ScCp2Cl adsorbed on Al/Sc-terminated Al3Sc(111) precovered with 10.3 Sc per nm² (A = 2.03 nm²) was studied in rev-vdW-DF2 (remark: the program warned about an electronic state; an adsorbed state may be short-lived; it may split as it lands), where its shortest bond from adsorbate Sc to surface Sc equals 3.25 Å, its shortest bond from adsorbate C to surface Sc equals 2.29 Å, its shortest bond from adsorbate H to surface Sc equals 2.05 Å, its shortest bond from adsorbate Cl to surface Sc equals 2.65 Å, its longest Sc-C bond length within the adsorbate equals 2.54 Å and its longest C-C bond length within the adsorbate equals 1.53 Å.